DFT results

* Y4Ni3Ga [Pmm2]: r²SCAN volume per atom 20.9 Å³/atom